DFT results

Within HSE12s, the (11-20) surface of TaVB4 [P6/mmm] (6.1 Å film) is found to have a calculated band gap of 0.0 eV.